Computed values

| crystal | system | method | remark | absolute IR intensity A per cell (E-field perpendicular to the surface) [km/mol] |
|---|---|---|---|---|
| clean Si(111)-2×2 with adatoms | band of the antisymmetric deformation of BH3 bonded to Si (2 modes per cell) at the reacting site after the step B2H6(g) → BH3* + BH3(g) (at an adatom and the nearest rest atom (bare Si and bare Si)), 1.5 nm² cell | rev-vdW-DF2 | not checked against measurements; the product may have lower forms | 0.0 |